Simulation summary

| crystal | space group | case | theory | remark | result |
|---|---|---|---|---|---|
| scission of CHOH* into HCO* and H* on the (011) face of PtSi terminated by Si (axes b < a < c) | - | - | harmonic transition-state theory on rev-vdW-DF2 | this method missed its lab check on barriers | 200 °C forward rate constant, log10(k/s⁻¹) 9.9; 300 °C forward rate constant, log10(k/s⁻¹) 10.4; 400 °C forward rate constant, log10(k/s⁻¹) 10.7; log10 of the backward rate constant in site⁻¹ s⁻¹ at 300 °C and unit coverages 4.2 |
| the reaction Al(CH3CH(CH2)CH3)2Cl* → Al(CH3CH(CH2)CH3)Cl* + CH3CH(CH2)CH3* on Al-terminated RuAl(100) | - | - | RPBE//rev-vdW-DF2 | - | activation energy from the adsorbed reactant 0.59 eV; transition-state energy referenced to the vapour-phase reactant 0.12 eV |
| a-In-Ga-Zn-O (In:Ga:Zn = 2:1:1) containing an H_i defect | - | 171-atom sample no. 4 | HISS + transition-state theory with r²SCAN prefactors | a learned potential made the glass; the activation energy is too high, to judge by measurements | log10 diffusion coefficient (cm²/s) of the defect with charge +1 at T = 100 °C -17.7; log10 diffusion coefficient (cm²/s) of the defect with charge +1 at T = 200 °C -14.5; log10 diffusion coefficient (cm²/s) of the defect with charge +1 at T = 300 °C -12.5; log10 diffusion coefficient (cm²/s) of the defect with charge +1 at T = 400 °C -11.0 |
| (101) surface of α-cristobalite SiO₂ with a single-silanol density of 4.9 nm⁻² | - | etch step (*O)3Si(NH2) + HF(g) + H2O(g) → (*O)2SiF(NH2) + *OH + H2O(g) (HF breaking the Si-O back bond, with H2O as the proton's relay), 1.63 nm² cell | HSE06-D3(BJ)//r²SCAN+rVV10 with a ωB97M-V cluster correction | r2SCAN+rVV10 missed its lab check on barriers | E_a (from the adsorbed state) 1.08 eV; transition-state energy minus the sum of the isolated reactant energies -0.15 eV; reverse barrier from the adsorbed products 0.06 eV |
| gas-phase dissociative ionization e⁻ + Cp → C5H4 (SMILES [C]1C=CC=C1) + H⁺ + 2 e⁻ | - | parent molecule: cyclopentadienyl radical | CCSD(T)//ωB97X-D3(BJ) | not checked against measurements | thermodynamic threshold energy at 0 K 18.42 eV |
| clean (2 × 1) Si(001) surface | - | band of the Ge-H stretch of GeH bonded to three Si (one mode per cell) at the reacting site after the step GeH4(g) → GeH3* + H* (at neighbouring atoms of two dimers in one row (bare Ge and bare Ge)), 2.4 nm² cell | DFT (PBEsol) | not checked against measurements; the product may have lower forms; rough, from few k-points | sum of the two in-plane components of the infrared intensity per cell 57 km/mol |
| organosilicate glass (SiCOH) with one methyl group to each Si (modelled as Si22C22O33H66) | - | one CO2 molecule, at one cell's bottleneck, centred 0.97 Å from the nearest atom of the undisturbed glass, closest contact O to H 2.51 Å | PBE0-D3(BJ) on r²SCAN+rVV10 geometries | not checked against measurements; the glass is a bond-switching model; a lower path may be missing | activation energy for permeation, from the gas phase to the top of the easiest path through the glass 0.08 eV; E_a for diffusion (highest transition state on the easiest route through the glass vs. the most stable site) 0.41 eV |
| disordered RuO2 layer on Ru(0001), with 3.8 OH per nm² (a model of ruthenium's native oxide) | - | tetrakis(dimethylamido)hafnium adsorbed on a full inhibitor layer of (dimethylamino)trimethylsilane (bound by SiMe3(NMe2) + H* → SiC3H9* + C2H7N; 2.5 per nm²), less one molecule per cell,, 1.57 nm² cell | transition-state theory on r²SCAN+rVV10 | not checked against measurements; one patch of a glass that a learned potential made; with estimated vibrations | Arrhenius activation energy for molecular desorption (250 °C) 0.94 eV; log10(ν_des / s⁻¹) for desorption of the intact molecule at 250 °C 19.1; log10 of the first-order rate constant for molecular desorption in s⁻¹ at 150 °C 7.8; log10 of the first-order rate constant for molecular desorption in s⁻¹ at 250 °C 10.0; log10 of the first-order rate constant for molecular desorption in s⁻¹ at 350 °C 11.5 |
| H-decorated Σ5 (310)[001] symmetric tilt GB in face-centred cubic Rh | - | interstitial, 4.38 solute atoms per nm² | LAK + Landauer transport | the same calculation in r2SCAN missed its lab check on pure metals' clean boundaries; may not be converged | Δγ_GB (specific resistance change from the clean GB) 0.015 fΩ m²; area-normalized resistance 0.518 fΩ m²; R̄ 55.2 %; ballistic Landauer conductance per unit area 1.067 ×10¹⁵ S/m² |
| glassy InGaZnO₄ | - | O atom (bonded to 2 In and 2 Zn; 2.61 Å from the defect) at an O vacancy holding two H (charge +2; as one H on metal and a hydroxyl; the missing O was bonded to 1 In and 2 Ga; nearest metals Ga at 1.9 Å, Ga at 2.1 Å, In at 2.3 Å, Zn at 2.9 Å and Zn at 3.1 Å) | r2SCAN meta-GGA | such values missed their lab check; a learned potential made the glass; includes a lasting rearrangement of the glass | NQCC C_Q for ¹⁷O -2.78 MHz; η_Q 0.38 |
| SiC | F4̄3m, cubic | interstitial H at the coherent twin boundary on (111), a rotation twin, charge +1 | HSE06 on r²SCAN geometries | not checked against measurements | minimum segregation energy over sites in the planar fault, for the side of the polar fault on which the defect has the lower energy, negative if bound to the fault 0.046 eV; dopant segregation energy at the most favorable site near the fault, taken from the side of the polar fault with the lower dopant energy, negative values meaning segregation is favored -0.008 eV |
| dissociation of adsorbed NbI₃ into NbI₂* and I* on Si-terminated NbSi₂(101̄2) | - | - | rev-vdW-DF2 | this method missed its lab check; the surface itself rearranges | activation energy from the adsorbed reactant 0.22 eV |
| reaction VO(OH)₂(g) + e⁻ → VO(OH)(g) + OH⁺(g) + 2e⁻ | - | - | CCSD(T)//ωB97X-D3(BJ) | not checked against measurements; some of this molecule's thresholds have a large triples correction | thermodynamic threshold energy at 0 K 17.92 eV |
| Ag-doped Σ13 (431)[1̄11] symmetric tilt grain boundary in bcc Mo | - | one solute atom per 1.01 nm² | r2SCAN meta-GGA | not checked against measurements | solute energy at the most stable free-surface site on either side of the fracture, relative to substitutional solution in bulk Mo (negative = segregates) -2.31 eV |
| the reaction Ru(acac)2(CO)2* → Ru(acac)(CO)2* + acac* on Ru(0001) precovered with 5.7 NH per nm² | - | 1.59 nm² cell, acac: acetylacetonate | rev-vdW-DF2 | this method missed its lab check on clean surfaces' barriers; any barrier to entering the layer is left out; DFT didn't follow the whole path | transition-state energy referenced to the vapour-phase reactant -1.42 eV |
| wurtzite GaN | P63mc | S on N's site next to interstitial H, charge 0, Cs symmetry, local vibrational mode: the 2nd highest of 3 | r2SCAN meta-GGA | - | H→D isotope shift of the defect's harmonic vibrational frequency -369.7 cm⁻¹; H/D wavenumber ratio in the harmonic approximation on deuteration of the defect 1.371 |
| gas-phase ion-pair formation e⁻ + AlMe2(vinyl) → AlMe2⁺ + C2H3⁻ + e⁻ | - | - | ωB97M-V//ωB97X-D3(BJ) | not checked against measurements | thermodynamic threshold energy at 0 K 9.31 eV |
| (001)-oriented monoclinic HfO₂ between (001)-oriented TaN electrodes | - | mean line of the regular Ta atoms inside the electrode in a stack | r²SCAN ΔSCF | one small model of the interface; the stack has a lower, rebuilt form | offset of the solid's Fermi-referenced Ta 4f binding energy from the vacuum-referenced Ta 4f ionization energy of gaseous TaF₅ -11.95 eV |
| N-doped monoclinic ZrO₂ (P21/c) with N on 6.25% of anion sites and charge-compensating vacancies on 3.12% of O sites | - | stress-free, Zr32O58N4 cell | r2SCAN meta-GGA | not checked against measurements | smallest pseudocubic lattice constant 5.175 angstrom; middle pseudocubic lattice parameter 5.219 angstrom; longest edge of the pseudocubic cell 5.340 angstrom |
| one F atom replacing one O atom in amorphous In-Ga-Zn oxide (In:Ga:Zn atomic ratio 5:1:6) | - | - | DD-PBE0 | a learned potential made the glass; not checked against measurements | SD over sites of the energy of incorporation from ½F₂ into an existing oxygen vacancy (charge 0 before, +1 after, Fermi level at the conduction band edge) 0.49 eV |
| amorphous In-Ga-Zn oxide (In:Ga:Zn = 4:1:1) | - | O atom (bonded to 3 In and 1 Zn; 2.72 Å from the defect) at an O vacancy (charge +2; the missing O was bonded to 3 In and 1 Ga; nearest metals In at 2.2 Å, Ga at 2.2 Å, In at 2.4 Å, In at 2.7 Å and Zn at 3.0 Å) | LAK on r²SCAN geometries | such values missed their lab check; a learned potential made the glass; includes a lasting rearrangement of the glass | NQCC C_Q for ¹⁷O 2.57 MHz |
| restructured clean β-Ga₂O₃(010) after O-to-F exchange of 7.3 O nm⁻² at 2 F per O removed | - | removal of one surface atom as GaF3(g), 1.37 nm² cell | RPBE//r²SCAN+rVV10 | not checked against measurements; a rebuilt layer, which a real surface needn't reach; an upper bound | energy cost of removal at the easiest site found, with any ligands abstracted from the surface 2.90 eV |
| the gas-phase reaction SbMe2(SiH3) → SbMe2 + SiH3 | - | - | a collision-limit estimate on ωB97M-V//PBE0-D3(BJ) | not checked against measurements | log10 of the upper-bound first-order rate constant (s⁻¹) in the high-pressure limit at 200 °C -8.8; log10 of the upper-bound first-order rate constant (s⁻¹) in the high-pressure limit at 300 °C -4.2; log10 of the upper-bound first-order rate constant (s⁻¹) in the high-pressure limit at 400 °C -0.9 |
| bare (111) face of copper | - | (cyclopentadienyl)tris(dimethylamido)hafnium adsorbed on a full inhibitor layer of pivalic acid (bound by tBuCOOH → C5H9O2* + ½ H2; 3.4 per nm²), less one molecule per cell,, 1.48 nm² cell | transition-state theory on r²SCAN+rVV10 | not checked against measurements; the inhibitors move aside, over an unknown barrier; with estimated vibrations | Arrhenius activation energy for molecular desorption (250 °C) 1.21 eV; log10(ν_des / s⁻¹) for desorption of the intact molecule at 250 °C 19.1; log10 of the first-order rate constant for molecular desorption in s⁻¹ at 150 °C 4.7; log10 of the first-order rate constant for molecular desorption in s⁻¹ at 250 °C 7.4; log10 of the first-order rate constant for molecular desorption in s⁻¹ at 350 °C 9.3 |